Crystal	Space group	System	Functional	Remark	Result
FeCoSi	Pnma	at 7.5 GPa	DFT-PBEsol	doubtful: the cells may be in different spin or electronic states, so their differences needn't come from the stated change	volume change -4.088 %
Cs2PdHg2Cl8	C2/m	-	DFT-PBEsol	doubtful	hole effective mass (harmonic mean over directions) 3.056 m0
SrScS2	Imma	C2/m order	HISS	doubtful: it includes the strain energy of another functional's geometry	energy relative to the R-3m ordering 82.75 meV/atom
MgV2B6	P6/mmm	-	DFT-PBEsol	-	cell volume per atom 8 A^3/atom
LaH2Br	R-3m	-	r2SCAN+D3(BJ)	-	incompressibility 34 GPa
C8H10P2	P2_1/c	-	r2SCAN+D3(BJ)	doubtful	hole effective mass (harmonic mean over directions) 3.549 m0
TaRh	Pmma	-	DFT (LDA)	-	average DOS within approximately ±0.2 eV of the Fermi level 0.932 states/eV per atom; mean Fermi speed 4.233 10⁵ m/s
SrMgZnSi2	I-4m2	-	DFT-r2SCAN	-	average DOS within approximately ±0.4 eV of the Fermi level 0.232 states/eV per atom
Li2TlAsS4	I-42m	-	DFT-PBEsol	-	static relative permittivity 13
Y3TiCo8	R3m	under 5 GPa	DFT-r2SCAN	doubtful	unit cell dimension a 4.937 Å; unit cell dimension c 24.08 Å; ρ 7.704 g/cm^3; average nearest-neighbour interatomic distance 2.568 Å; shortest bond length from Ti to its first coordination sphere 2.800 Å; distance from titanium to the furthest atom in its first coordination sphere 3.005 Å
tetragonal calcium titanium oxide	I4/mcm	uniaxially strained by -0.75% along [110]	MACE-MPA-0 (machine-learned potential)	-	softest optical mode frequency at q = 0 (negative if unstable) -114.2 cm⁻¹
Pd4Al	I4/m	-	DFT-PBEsol	-	heat of formation -0.5 eV per atom
W5TiN6	P3m1	-	HISS+SOC	-	average DOS within approximately ±0.4 eV of the Fermi level 0.409 states/eV per atom
SnPtTe4	C2/m	-	rev-vdW-DF2	-	average DOS within approximately ±0.2 eV of the Fermi level 0.285 states/eV per atom
Ga4GeO4	Cmc21	-	DFT-HSE06	-	cell volume per atom 17 A^3/atom
ordered Mg0.5Hg0.5S0.25Se0.75	R3m	uniaxially strained by -1.5% along [1-100]	DFT-HSE06	-	calculated E_g 0.9 eV
Co3Al4	I4/mmm	-	DFT-r2SCAN	-	incompressibility 147 GPa
ordered In1.5Ga0.5S2Te	Cm	under 6 GPa	DFT-r2SCAN	-	unit cell dimension a 12.80 Å; unit cell dimension b 3.863 Å; unit cell dimension c 11.09 Å; ρ 5.291 g/cm^3; average nearest-neighbour interatomic distance 2.427 Å; shortest bond length from Te to its first coordination sphere 2.567 Å
TaTiCo2	Pmmm	Pmmm site ordering	PBEsol+DMFT	-	largest screened d-shell local moment in the paramagnetic phase 0.736 μ_B; largest instantaneous d-shell magnetic moment 1.622 μ_B; QP mass enhancement 1.876
ordered InP0.5Sb0.5	P-4m2	under 4.5 GPa	vdW-DF3-opt2	-	average DOS within approximately ±0.2 eV of the Fermi level 0.386 states/eV per atom; mean Fermi speed 9.912 10⁵ m/s
strontium metaniobate	P-31m	-	DFT-r2SCAN	-	optical transition energy (median) 8.220 eV
ordered BaAg2In1.5Ga0.5	P-4m2	uniaxially strained by +1% along [110]	DFT-r2SCAN	-	mean ε_trans -0.411 %
C16H8F4I2N2O2	P-1	-	r2SCAN+D4	-	electron effective mass 1.59 m0
NbWSe2Te2	P3m1	-	r2SCAN+rVV10	doubtful: the average over energy may be far from the value at the Fermi level itself, and can even change the other way	average DOS within approximately ±0.4 eV of the Fermi level 0.438 states/eV per atom